monoclinic GaSrF5 in C2/c
functional: r2SCAN
constant-volume specific heat capacity at 298 K: 0.590 J/g·K

Ruddlesden–Popper Ta2SrLi2O7 in Cmcm
functional: r2SCAN
formation enthalpy: -3.05 eV atom⁻¹

KHC4O4Cl2 in P1
functional: r2SCAN
largest ω_LO among the polar modes: 2132 cm⁻¹

primitive tetragonal Rh4YB4
functional: r2SCAN
transition temperature T_c calculated with μ* set to 0.10: 16 K
transition temperature T_c calculated with μ* set to 0.16: 11 K

cubic rubidium hexachloroplumbate(IV) in Fm-3m, n-type carriers
functional: r2SCAN + SOC
thermoelectric power (TEP) at 600 K with doping of 1e+18 per cubic centimetre: -471 uV/K
thermoelectric power (TEP) at 600 K with doping of 1e+19 per cubic centimetre: -277 uV/K
thermoelectric power (TEP) at 600 K with doping of 1e+20 per cubic centimetre: -111 uV/K

orthorhombic BiLaO3 in Pnma, n-type carriers
functional: r2SCAN + SOC
thermoelectric power (TEP) at 900 K with doping of 1e+18 per cubic centimetre: -789 uV/K
thermoelectric power (TEP) at 900 K with doping of 1e+19 per cubic centimetre: -591 uV/K
thermoelectric power (TEP) at 900 K with doping of 1e+20 per cubic centimetre: -392 uV/K
thermoelectric power (TEP) at 900 K with doping of 1e+21 per cubic centimetre: -192 uV/K

rhombohedral KBOC in R3m, n-type carriers
functional: HSE06 + SOC
highest power factor normalised by the relaxation time at room temperature: 3.0 ×10¹⁰ W/(m K² s)
highest power factor normalised by the relaxation time at 600 K: 8.4 ×10¹⁰ W/(m K² s)
highest power factor normalised by the relaxation time at 900 K: 15 ×10¹⁰ W/(m K² s)

monoclinic boron disulfide in P21/c
functional: r2SCAN+rVV10
constant-volume specific heat capacity at 298 K: 0.714 J/g·K

chalcopyrite In0.5Ga0.5Sb
functional: r2SCAN+rVV10
rate of change of the top mode's frequency with pressure: 6.6 cm-1/GPa
−∂ln ν/∂ln V for the topmost phonon mode: 1.54
minimum of −∂ln ω_i/∂ln V over modes with ω_i ≥ 50 cm-1: -0.4
elastic bulk modulus: 51 GPa

triclinic AgY3O6 in P-1, temperature: 300 K
functional: r2SCAN
κ_ph: 9.8 W/m·K
κ_lat without phonon-isotope scattering: 9.8 W/m·K
lattice contribution to the thermal conductivity with 100 nm grains: 5.3 W/m·K
lattice contribution to the thermal diffusivity: 4.0 mm²/s
volumetric heat capacity at constant volume: 2.46 MJ/(m³ K)
heat-capacity-weighted anharmonic linewidth (% of frequency): 2.2

Er2Rh3Si in R-3m
functional: r2SCAN
a-axis resistivity at room temperature: 39 μΩ·cm
electrical resistivity along the c axis at room temperature: 15 μΩ·cm

monoclinic CsYSeO3Cl2 in P21/c
functional: r2SCAN+rVV10
remark: without LO-TO splitting
top zone-centre optical mode: 866 cm⁻¹